Calculated properties

formula & symmetry & method & E_f [eV atom⁻¹] \\
\hline
Heusler GaTaRu2 & #225 & GGA-PBEsol & -0.57 \\
Bi3Se2S2Cl & #12 & r2SCAN+D4 & -0.56 \\
TcHfSb & #62 & r²SCAN & -0.40 \\
AgK2SbS3 & #8 & HSE & -0.78 \\
AgRhC2O6 & #176 & r²SCAN & -1.10 \\
SnLaCaH & #129 & r²SCAN & -0.74 \\
LuNa3F6 & #146 & r²SCAN & -3.52 \\
thallium(I) borohydride & #137 & r²SCAN & -0.08 \\